We ran rev-vdW-DF2 with HSE06 band edges on the Cu_i defect in Pb2ZrTiO6 (space group R3m) (using elemental reference phases for the atomic chemical potentials) (remark: a lower state may be missing; not checked against measurements) and found that its formation energy with Fermi level in mid gap is 1.70 eV and its most stable charge with Fermi level in mid gap is 1 e.